First-principles data

| Crystal | System | Theory | Remark | Result |
|---|---|---|---|---|
| CoCl2(10-14) with one added CoCl2 unit | reaction Co* + 2 Cl* + 2 PEt3(g) → CoCl2(PEt3)2(g) at the added Co atom (originally bonded to 4 Cl), 1.49 nm² cell | HSE06-D3(BJ)//r2SCAN+rVV10 | not checked against measurements; another spin state is close in energy | net reaction energy per atom removed -1.63 eV |
| NH2/NH-terminated β-Si3N4(0001) (6.0 and 6.0 nm⁻², respectively) | etch step (*N)2(*NH)Si(NH2) + HBr(g) → (*N)2(*NH)SiBr + NH3(g) (HBr replacing NH2), surface area of 1.50 nm² per cell | r2SCAN+rVV10 | a proton is already shared or passed in the adsorbed state | ΔZPE_ads (before reaction) 0.17 eV |
| HfSiO4 (amorphous) | reaction Hf-O + CH3OH → Hf-OCH3 + H-O of one molecule with one Hf-O bond, reactant state with adjacent molecule, typical Hf–O bond 2.19 Å, attacked Hf with 7 O, leaving O bonded to 1 Si and 2 Hf, angles to the bond 87° and 136° | r2SCAN+rVV10 | a learned potential made the glass; other bonds change too | attacked-Hf Bader charge 2.65 e; AIM charge on the departing oxygen atom -1.52 e; QTAIM charge of the molecule's O atom -1.24 e; net atomic charge of the transferred H from Bader analysis 0.66 e |
| entrance-channel complex of the gas-phase PtH2F4 + H2 → PtH3F3 + HF protolysis | spin-zero state | PBE0-D3(BJ)//ωB97X-D3(BJ) | not checked against measurements; strong spin-orbit coupling is left out | enthalpy change from the free reactants at 298 K -71.3 kJ mol⁻¹ |